According to r²SCAN+D3(BJ), an Al2Pd4TiHf(11-20) slab (P-6m2) (4.2 Å slab) has a work function of 4.55 eV.